Computed values

1. GaAlSb2 (R3m): HSEsol, of the electrons alone, at long wavelengths double refraction 0.021, index of refraction 3.432
2. InIrSc$_{2}$ (Fm$\bar{3}$m), (110)-oriented surface: r²SCAN E$_{surf}$ 1.10 J m⁻²